When a (110)-cut slab of Fe5WSi4 (roughly 8 angstroms thick, using the ordered phase's crystallographic axes, outermost iron atoms replaced by osmium) is calculated with PBEsol, the calculated VBM–CBM gap is 0.00 eV.
We ran r²SCAN on Al_Mg in MgCdSeTe (No. 24) (x_Al = 10%) and found that its calculated width of the largest electronic gap close to E_F is 1.695 eV and its calculated energy separation between the highest filled and lowest empty states is 0.000 eV.
When an atomically thin sheet of BiSb3S2Te4 (No. 6) (layer number N = 1) is calculated with r2SCAN+D3(BJ), the cleaving energy is 0.30 J/m2.
We ran HISS on a (10-10)-cut slab of Zr6AlAs2 (roughly 13 angstroms thick, using the ordered phase's crystallographic axes, outermost zirconium atoms replaced by hafnium) and found that its electronic DOS in a window of about ±0.2 eV centered on the Fermi energy is 0.533 states/eV per atom.